Calculated properties

GeMg2N2 in No. 135 by r2SCAN → bulk modulus K 111 GPa
B2C2Mg in No. 64 by r2SCAN → ρ_calc 2.44 g/cm^3, energy above the lowest-energy combination of other phases -117 meV per atom, cohesive energy 6.09 eV/atom
actinium platinum iodide AcPtI in No. 164 by HSE06 with spin-orbit coupling where it matters, averaged at 300 K, over all directions → average hole effective mass (HSE06) 1.10 m_0
lithium yttrium silicide LiYSi in No. 189 by r2SCAN → heat of formation -0.67 eV/atom
manganese iron silicide Mn3Fe2Si3 in No. 193, (0001) surface by RPBE (remark: on (0001), O next to Fe, H to Mn) → final-state energy E_FS for H2O dissociation (adjacent fragments, RPBE) -1.14 eV
(331)-oriented gamma-Ni surface, spin-restricted by r2SCAN → electron work function 4.76 eV; vs experiment: Ni (Fm-3m): work function 5.15 eV (clean metal electrode)
terbium copper telluride TbCu3Te3 in No. 148 by r2SCAN+rVV10 → V/N 23.4 Å³ per atom
indium oxide In3O4 in No. 227 by HSE06 → net spin moment 0.00 μB/atom
strontium platinum oxide Sr4PtO6 in No. 167, (11-20) surface by r2SCAN → ionization potential (IP) 3.26 eV
rubidium terbium selenide RbTbSe4 in No. 125 by r2SCAN → V/N 28.4 Å³ per atom
intermetallic Ni3Ir7 in No. 12 by r2SCAN → heat of formation 0.06 eV/atom
magnesium mercury selenide Mg3Hg2Se5 in No. 119 by HSE06 with spin-orbit coupling where it matters, at 300 K → valence-band DOS effective mass m_d* from HSE06 1.11 m_0
Ga2SeSi in No. 122 by r2SCAN, averaged at 300 K, over all directions → average hole effective mass 0.48 m_0
Mg2CdWO6 in R3 by an optimally tuned hybrid (PBE-based) → tuned short-range exact-exchange mixing parameter 26.6 %, ⟨r²⟩ − ⟨r⟩² of the Wannier function used for tuning 1.26 Å²
ilmenite-type O3TiZn by HSE06 → calculated E_g 4.78 eV; vs experiment: band gap 3.06 eV
(100)-oriented L10 CdPt surface by r2SCAN → electron work function 4.21 eV
tantalum vanadium silicide Ta2V3Si3 in No. 72, (011) surface by r2SCAN → electron work function 4.16 eV
strontium aluminum oxide Sr3Al2O6 in No. 139, neutral O monovacancy by r2SCAN → change in total cell magnetization due to one vacancy 0.00 μ_B
Bi3InTa4O16 in P1 by HSE06 → V/N 13.2 Å³ per atom
DyIr2Si2 in P4/nmm by r2SCAN (remark: 4f levels left out) → calculated E_g 0.00 eV
gallium vanadium oxide Ga2V3O8 in No. 64 by r2SCAN → crystal elongation from the Wulff construction 1.18, flatness of the Wulff polyhedron 1.18, percentage of total facet area from the dominant form in the equilibrium morphology 29 %, Wulff-shape surface energy Σγ_hkl A_hkl/ΣA_hkl 1.18 J m-2, formation energy E_f of 5 nm NPs -2.308 eV/atom, ECS sphericity 0.92
Ti3C2As in P63/mmc, (0001) surface by r2SCAN → electron work function 5.02 eV
lithium aluminum telluride LiAlTe2 in No. 122 by DD-r2SCANH with spin-orbit coupling → DD-r²SCANH direct–fundamental gap difference E_g,dir − E_g 0.00 eV
Hf5N2 in C2/c by r2SCAN → crystal elongation from the Wulff construction 1.1, flatness of the Wulff polyhedron 1.02, percentage of total facet area from the dominant form in the equilibrium morphology 27 %, Wulff-shape surface energy Σγ_hkl A_hkl/ΣA_hkl 2.132 J m-2, formation energy E_f of 5 nm NPs -0.880 eV/atom, ECS sphericity 0.94